Calculated properties

Fe_Zn at the 180° domain wall parallel to (21-30) in hexagonal wurtzite ZnO (IDB* model, kink interval 2½ cells, step mechanism: kink motion, charge: +1, wall area per defect: 89 Å²) was studied in r2SCAN+rVV10, where its shortest bond distance around Fe at the energetically preferred domain-wall site equals 1.88 Å, its Bader charge of Fe at its most stable site at the domain wall equals 1.74 e, its magnetic moment of Fe (at its best place at the wall) equals 4.02 μB, its smallest Fe bond length, lower-energy domain equals 1.89 Å, its Fe Bader charge in the more stable domain equals 1.74 e and its magnetic moment of Fe (in its preferred domain) equals 4.02 μB.